Task: estimate the HISS result for a Si dangling bond (backed by two Si and one O) with Al in place of the Si near the interface of HfO2/SiO2 on Si(001) (0.6 Å deep in Si, interface 1, top SiO2/Si(001) interface) (remark: one site in one model; a hybrid's energy for a metal is a doubtful reference; not checked against measurements).
Answer: passivation reaction energy (negative if exothermic) exchanging atoms with fcc Al and Si (Fermi level at mid-gap of Si) -0.96 eV